* AlGaN (62.5% Al)/AlGaN (75% Al) heterostructure, strained to Al0.3125Ga0.6875N (0001): HSE06 with spin–orbit coupling (remark: this method failed a lab check: barrier for holes) valence band lineup (Al0.625Ga0.375N measured from Al0.75Ga0.25N) 0.0542 eV
* In0.125Ga0.875As/MgS on GaAs(110): HSE06 with spin–orbit coupling valence band lineup (In0.125Ga0.875As measured from MgS) 2.73 eV, calculated band gap E_g of In0.125Ga0.875As 1.11 eV, calculated band gap E_g of MgS 4.53 eV
* MgZnO (12.5% Mg)/CdZnO (25% Cd) heterostructure, strained to Cd0.25Zn0.75O (0001): HSE06 with spin–orbit coupling (remark: this method failed a lab check: barrier for holes) valence band lineup (Mg0.125Zn0.875O measured from Cd0.25Zn0.75O) -0.185 eV
* Si0.03125Ge0.96875/Zn0.1875Cd0.8125S on Ge(110): HSE06 with spin–orbit coupling valence band lineup (Si0.03125Ge0.96875 measured from Zn0.1875Cd0.8125S) 1.91 eV, calculated band gap E_g of Si0.03125Ge0.96875 0.724 eV, calculated band gap E_g of Zn0.1875Cd0.8125S 2.23 eV
* NaSbO3/NaNbO3 on NdGaO3(001): a dielectric-dependent hybrid with spin–orbit coupling valence band lineup (NaSbO3 measured from NaNbO3) -0.665 eV, calculated band gap E_g of NaSbO3 3.60 eV, calculated band gap E_g of NaNbO3 3.54 eV
* Al0.1875Ga0.8125N/In0.1875Al0.125Ga0.6875N on Al0.1875Ga0.8125N(10−10): HSE06 with spin–orbit coupling (remark: this method failed a lab check: barrier for holes) valence band lineup (Al0.1875Ga0.8125N measured from In0.1875Al0.125Ga0.6875N) -0.243 eV
* AlGaN (25% Al)/InGaN (12.5% In) heterostructure, strained to GaN (0001): HSE06 with spin–orbit coupling (remark: this method failed a lab check: barrier for holes) valence band lineup (Al0.25Ga0.75N measured from In0.125Ga0.875N) -0.317 eV
* InP/ZnMgSe (18.75% Zn) heterostructure, strained to InP (110): HSE06 with spin–orbit coupling valence band lineup (InP measured from Zn0.1875Mg0.8125Se) 1.20 eV, calculated band gap E_g of InP 1.38 eV, calculated band gap E_g of Zn0.1875Mg0.8125Se 3.21 eV
* β-Ga2O3/β-(Al0.375Ga0.625)2O3 heterostructure, strained to β-Ga2O3 (010): a dielectric-dependent hybrid with spin–orbit coupling (remark: this method failed a lab check: barrier for holes) valence band lineup (β-Ga2O3 measured from β-(Al0.375Ga0.625)2O3) -0.00771 eV
* InGaAs (81.25% In)/In0.125Al0.75Ga0.125As0.5Sb0.5 heterostructure, strained to In0.75Al0.25As (001): HSE06 with spin–orbit coupling valence band lineup (In0.8125Ga0.1875As measured from In0.125Al0.75Ga0.125As0.5Sb0.5) -0.0237 eV, calculated band gap E_g of In0.8125Ga0.1875As 0.406 eV
* β-Al0.5In0.25Ga1.25O3/β-(Al0.75Ga0.25)2O3 heterostructure, strained to β-Al0.5Ga1.5O3 (−201): a dielectric-dependent hybrid with spin–orbit coupling (remark: this method failed a lab check: barrier for holes) valence band lineup (β-Al0.5In0.25Ga1.25O3 measured from β-(Al0.75Ga0.25)2O3) 0.586 eV
* β-(Al0.125Ga0.875)2O3/β-AlGaO3 heterostructure, strained to β-Al0.5Ga1.5O3 (−201): a dielectric-dependent hybrid with spin–orbit coupling (remark: this method failed a lab check: barrier for holes) valence band lineup (β-(Al0.125Ga0.875)2O3 measured from β-AlGaO3) 0.198 eV
* β-(Al0.25Ga0.75)2O3/β-(Al0.75Ga0.25)2O3 heterostructure, strained to β-AlGaO3 (010): a dielectric-dependent hybrid with spin–orbit coupling (remark: this method failed a lab check: barrier for holes) valence band lineup (β-(Al0.25Ga0.75)2O3 measured from β-(Al0.75Ga0.25)2O3) 0.210 eV
* Al0.9375Ga0.0625N/AlN on AlN(0001): HSE06 with spin–orbit coupling (remark: this method failed a lab check: barrier for holes) valence band lineup (Al0.9375Ga0.0625N measured from AlN) 0.0115 eV
* LaAlO3/AgTaO3 heterostructure, strained to LSAT (001): a dielectric-dependent hybrid with spin–orbit coupling valence band lineup (LaAlO3 measured from AgTaO3) -0.758 eV, calculated band gap E_g of LaAlO3 5.45 eV, calculated band gap E_g of AgTaO3 3.07 eV
* ZnSTe (50% Te)/AlAsP (50% P) heterostructure, strained to GaAs0.71P0.29 (110): HSE06 with spin–orbit coupling valence band lineup (ZnS0.5Te0.5 measured from AlAs0.5P0.5) 0.256 eV, calculated band gap E_g of ZnS0.5Te0.5 2.21 eV, calculated band gap E_g of AlAs0.5P0.5 2.05 eV
* AlGaAs (31.25% Al)/ZnS0.3125Se0.5Te0.1875 heterostructure, strained to GaAs (110): HSE06 with spin–orbit coupling valence band lineup (Al0.3125Ga0.6875As measured from ZnS0.3125Se0.5Te0.1875) 0.618 eV, calculated band gap E_g of Al0.3125Ga0.6875As 1.72 eV, calculated band gap E_g of ZnS0.3125Se0.5Te0.1875 2.10 eV
* BiGaO3/NaSbO3 on LSAT(001): a dielectric-dependent hybrid with spin–orbit coupling valence band lineup (BiGaO3 measured from NaSbO3) 1.78 eV, calculated band gap E_g of BiGaO3 3.34 eV, calculated band gap E_g of NaSbO3 3.63 eV
* NaSbO3/PbTiO3 heterostructure, strained to CaTiO3 (001): a dielectric-dependent hybrid with spin–orbit coupling valence band lineup (NaSbO3 measured from PbTiO3) -2.42 eV, calculated band gap E_g of NaSbO3 3.93 eV, calculated band gap E_g of PbTiO3 2.16 eV
* PbTiO3/K0.5Na0.5Ta0.5Sb0.5O3 heterostructure, strained to Ba0.5Pb0.5TiO3 (001): a dielectric-dependent hybrid with spin–orbit coupling valence band lineup (PbTiO3 measured from K0.5Na0.5Ta0.5Sb0.5O3) 1.58 eV, calculated band gap E_g of PbTiO3 2.42 eV, calculated band gap E_g of K0.5Na0.5Ta0.5Sb0.5O3 5.32 eV
* InGaP (31.25% In)/CdMgS (6.25% Cd) heterostructure, strained to Ge (110): HSE06 with spin–orbit coupling valence band lineup (In0.3125Ga0.6875P measured from Cd0.0625Mg0.9375S) 2.06 eV, calculated band gap E_g of In0.3125Ga0.6875P 1.93 eV, calculated band gap E_g of Cd0.0625Mg0.9375S 4.26 eV
* ZnSTe (50% Te)/AlP heterostructure, strained to GaAs0.71P0.29 (110): HSE06 with spin–orbit coupling valence band lineup (ZnS0.5Te0.5 measured from AlP) 0.439 eV, calculated band gap E_g of ZnS0.5Te0.5 2.21 eV, calculated band gap E_g of AlP 2.11 eV
* Al0.4375Ga0.5625N/Al0.6875Ga0.3125N on AlN(0001): HSE06 with spin–orbit coupling (remark: this method failed a lab check: barrier for holes) valence band lineup (Al0.4375Ga0.5625N measured from Al0.6875Ga0.3125N) 0.186 eV
* β-Al0.5In0.25Ga1.25O3/β-Al1.25In0.5Ga0.25O3 heterostructure, strained to β-Al1.25In0.5Ga0.25O3 (−201): a dielectric-dependent hybrid with spin–orbit coupling (remark: this method failed a lab check: barrier for holes) valence band lineup (β-Al0.5In0.25Ga1.25O3 measured from β-Al1.25In0.5Ga0.25O3) 0.0720 eV